DFT results

Task: estimate the rev-vdW-DF2 result for solid C7H16BN (SMILES [BH3-][N+]12CCC(CC1)CC2) (crystal of discrete molecules, P213, 4 f.u. per primitive cell).
Answer: mean B-N bond length 1.604 Å, shortest intermolecular B-H contact 2.86 Å, shortest intermolecular H-H contact 2.21 Å and shortest intermolecular C-H contact 2.95 Å